With DFT-PBEsol, we obtain for HfVCN (R3m) a volume of 10 Å3/atom.
Calculations on Sn4InMg3 (Pmmm) with SCAN yield a density of electronic states g(E) within roughly 0.2 eV on either side of the Fermi level of 0.423 states/eV per atom.
With SevenNet-0 (machine-learned potential), we obtain for Ti2GaC MAX phase (P63/mmc) (+3% biaxial strain in the (11-20) plane) a total energy per atom referenced to zero strain of 18.50 meV/atom and an average in-plane stress (tensile positive) of 6.899 GPa.
With DFT-HSE06, we obtain for NbZrCN (Pmma) a theoretical band gap of 0.0 eV.